Simulation summary

1. Pb$_{15}$Zr$_{16}$SnO$_{48}$ [Imm2, #44]: HSE06 computed E$_g$ (with SOC) 3.11 eV, density ρ 7.77 g/cc
2. BiGa$_{35}$Se$_{36}$ [P3m1, #156]: HSE06+D3 computed E$_g$ (with SOC) 1.01 eV, density ρ 5.29 g/cc, energy relative to competing phases 28 meV/atom
3. Bi$_{11}$Sc$_{12}$O$_{44}$(PO$_4$) [C2, #5]: r²SCANh computed E$_g$ (with SOC) 2.38 eV, density ρ 6.80 g/cc, energy relative to competing phases 69 meV/atom
4. TiBe$_{16}$Ge$_7$Si$_8$P$_{32}$ [I$\bar{4}$, #82]: r²SCANh computed E$_g$ (with SOC) 1.75 eV, density ρ 2.91 g/cc, energy relative to competing phases 28 meV/atom
5. Mg$_8$Cd$_7$GeSe$_8$S$_8$ [Cm, #8]: HSEsol computed E$_g$ (with SOC) 1.85 eV, density ρ 4.01 g/cc, energy relative to competing phases 91 meV/atom
6. Ba$_{15}$PbHf$_4$Ti$_{12}$O$_{48}$ [Cm, #8]: HSE06 computed E$_g$ (with SOC) 4.27 eV, density ρ 6.74 g/cc, energy relative to competing phases 5 meV/atom
7. CaMg$_7$Cd$_8$Te$_4$Se$_{12}$ [P1, #1]: HSEsol computed E$_g$ (with SOC) 2.14 eV, density ρ 4.61 g/cc, energy relative to competing phases 75 meV/atom
8. BaCa$_7$Nb$_{16}$O$_{32}$ [Cm, #8]: r²SCANh computed E$_g$ (with SOC) 1.99 eV, density ρ 5.63 g/cc, energy relative to competing phases 15 meV/atom
9. HgZn$_8$Fe$_3$(PO$_4$)$_8$ [P$\bar{1}$, #2]: r²SCANh computed E$_g$ (with SOC) 2.23 eV, density ρ 4.29 g/cc, energy relative to competing phases 43 meV/atom
10. PbMg$_7$Cd$_8$Te$_8$Se$_8$ [P1, #1]: HSEsol computed E$_g$ (with SOC) 1.87 eV, density ρ 4.98 g/cc, energy relative to competing phases 79 meV/atom
11. Zn$_{16}$SnGe$_8$Si$_7$N$_{32}$ [P1, #1]: r²SCANh computed E$_g$ (with SOC) 3.69 eV, density ρ 5.68 g/cc, energy relative to competing phases 13 meV/atom
12. Be8Sn7GeAs12P4 [P1]: r²SCANh computed E$_g$ (with SOC) 1.31 eV, density ρ 4.90 g/cc, energy relative to competing phases 13 meV/atom
13. Pb$_8$Ti$_7$SiO$_{24}$ [Pm$\bar{3}$m, #221]: HSE06 computed E$_g$ (with SOC) 2.58 eV, density ρ 8.44 g/cc, energy relative to competing phases 87 meV/atom
14. Pt$_7$Sn(SO$_4$)$_8$ [P$\bar{1}$, #2]: HSE06 computed E$_g$ (with SOC) 3.20 eV, density ρ 5.02 g/cc, energy relative to competing phases 54 meV/atom
15. Zn$_{16}$Ge$_8$Si$_7$BN$_{32}$ [P1, #1]: r²SCANh computed E$_g$ (with SOC) 0.96 eV, density ρ 5.57 g/cc, energy relative to competing phases 49 meV/atom
16. Zn$_8$Se$_7$S [F$\bar{4}$3m, #216]: HSE06 computed E$_g$ (with SOC) 2.34 eV